PET-OMat-S (machine-learned potential) run on tetragonal Sr4Ag2N (space group I4/mmm, No. 139) finished: modulus of rigidity (Hill average) = 10.81 GPa, Young's modulus E in the Hill approximation = 28.80 GPa, elastic stiffness c11 = 57.39 GPa, elastic stiffness c12 = 12.60 GPa, elastic stiffness c13 = 17.32 GPa, elastic stiffness c33 = 49.09 GPa
PET-OMAD-S (machine-learned potential) run on orthorhombic ordered W0.5Mo0.5Pt (space group Pmm2, No. 25) finished: modulus of rigidity (Hill average) = 143.7 GPa, Young's modulus E in the Hill approximation = 371.5 GPa, Voigt-Reuss-Hill Poisson ratio ν_VRH = 0.292, longitudinal wave speed c_L in a polycrystal = 5.133 km s⁻¹, speed of sound (shear waves, polycrystal) = 2.780 km s⁻¹, Debye temperature Θ_D from the average sound velocity = 374.9 K
MACE-MPA-0+D3(BJ) (machine-learned potential) run on monoclinic AgAlSnTe2S2 (space group C2, No. 5) finished: modulus of rigidity (Hill average) = 12.56 GPa, Young's modulus E in the Hill approximation = 33.53 GPa, highest Γ-point phonon frequency of the simulation cell = 413.2 1/cm, ΔE_mix vs. I-4 AgAlSnTe4 and I-4 AgAlSnS4 = 23.78 meV per atom, Voigt-Reuss-Hill Poisson ratio ν_VRH = 0.335, longitudinal wave speed c_L in a polycrystal = 3.204 km s⁻¹
PET-OMat-S (machine-learned potential) run on orthorhombic Zr2Co2Ni (space group Immm, No. 71) finished: modulus of rigidity (Hill average) = 38.57 GPa, Young's modulus E in the Hill approximation = 106.7 GPa, Voigt-Reuss-Hill Poisson ratio ν_VRH = 0.384, longitudinal wave speed c_L in a polycrystal = 5.090 km s⁻¹, speed of sound (shear waves, polycrystal) = 2.212 km s⁻¹, Debye temperature Θ_D from the average sound velocity = 300.8 K